First-principles data

compound & system & theory & remark & result \\
\hline
V_O with added N near the a-Al$_2$O$_3$/a-In$_3$GaZn$_2$O$_8$ interface & 0.4 Å into the amorphous Al2O3 from interface 2 & HSE06 & one site in one model & net spin moment of the cell at charge +1 0.00 Bohr magnetons; shortest bond length of the N atom, to O, charge state +1 1.482 Å; IAO-based partial atomic charge on N at total charge +1 -0.68 e \\
interstitial C atom close to the interface between SiO$_2$ and 4H-SiC(11$\bar{2}$0) & 4.7 Å into the amorphous SiO2 from interface 1, bonded to 2 O + 1 Si at charge +2, bonded to 1 O + 2 Si at charge -2 & HSE06 & one site in one model; the defect moves or rebonds away from this site & net spin moment of the cell at charge +1 1 Bohr magnetons; shortest bond length of the C atom, to O, charge state +1 1.175 Å; IAO-based partial atomic charge on C at total charge +1 -0.07 e; largest atomic Hirshfeld spin population, on C, charge state +1 0.46 Bohr magnetons \\
Si dangling bond (backed by two Si and one O) with added O near the interface of HfO2 on Si(001) & 0.5 Å into the Si from interface 1, the upper (001) face of Si against HfO2 & HSE06 & one site in one model; the passivant also bonds to other atoms & net spin moment of the cell at charge -1 0.00 Bohr magnetons; shortest bond length of the O atom, to Si, charge state -1 1.595 Å; IAO-based partial atomic charge on O at total charge -1 -0.93 e \\
Si dangling bond (backed by two N and one O) with added F near the interface of Si4O5N2 on Si(001) & 1.9 Å into the amorphous Si4O5N2 from interface 1 & HSE06 & one site in one model & net spin moment of the cell at charge 0 0.00 Bohr magnetons; shortest bond length of the F atom, to Si, charge state 0 1.58 Å; IAO-based partial atomic charge on F at total charge 0 -0.53 e \\
lone Si atom on a single substrate-free layer of pristine 2D h-BN & where it lands & RPBE-D3(0) on r2SCAN+rVV10 geometries & - & net magnetic moment 2 Bohr magnetons \\
free-standing pristine monolayer 1H-WS2 & in a periodic sheet of 81 atoms & r2SCAN+rVV10 & - & net magnetic moment 0.00 Bohr magnetons; radius of the widest straight channel through the sheet (to the nuclei) 1.83 Å \\
one nitrogen atom on defect-free free-standing hexagonal bilayer SiO$_2$ & at the transition state for passing through & rev-vdW-DF2 on r2SCAN+rVV10 geometries & - & net magnetic moment 3 Bohr magnetons \\
near-interface N vacancy in Si$_3$N$_4$/Si(001) & 0.2 Å into the amorphous Si3N4 from interface 2, at a site bonded to 3 Si & HSE06 & one site in one model & net spin moment of the cell at charge -1 0.00 Bohr magnetons; smallest Si-Si interatomic distance across the vacant site (charge state -1) 2.44 Å \\
threefold-coordinated Ge atom bonded to two Ge and one O, close to the GeO$_2$/Ge(001) interface & 0.8 Å into the Ge from interface 1 & HSE06 & one site in one model & net spin moment of the cell at charge 0 1 Bohr magnetons; shortest bond length of the Ge atom, to O, charge state 0 1.769 Å; IAO-based partial atomic charge on Ge at total charge 0 0.56 e; largest atomic Hirshfeld spin population, on Ge, charge state 0 0.44 Bohr magnetons \\
O vacancy near the interface of SiO2 on Si(001) under 1.5% biaxial tension & 0.3 Å into the Si from interface 1, at a site bonded to 2 Si & HSE06 & one site in one model & net spin moment of the cell at charge 0 0.00 Bohr magnetons; smallest Si-Si interatomic distance across the vacant site (charge state 0) 2.69 Å \\
vanadium on Mo's site beside a vacancy of Se in free-standing monolayer 2H-MoSe2 & - & HSE06 & such sites, shapes and spins missed their lab check & net spin polarization N_↑ − N_↓ in the +1 charge state 2 Bohr magnetons; d$_{min}$(V–Se) in charge state +1 2.41 Å; Bader charge of the V atom in charge state +1 1.27 e; net spin polarization N_↑ − N_↓ in the 0 charge state 1 Bohr magnetons; d$_{min}$(V–Se) in charge state 0 2.43 Å; Bader charge of the V atom in charge state 0 1.26 e \\
O vacancy plus 2 H near the a-SiO$_2$/a-InGaZnO$_4$ heterointerface, model 2 & 1.8 Å into the amorphous SiO2 from interface 2 & HSE06 & one site in one model & net spin moment of the cell at charge 0 0.00 Bohr magnetons \\